First-principles data

crystal  space group  case  method  workfunction [eV]
Sc<sub>5</sub>SbSe<sub>4</sub>(100) surface  Immm, No. 71  11.0 Å thick  PBEsol  3.43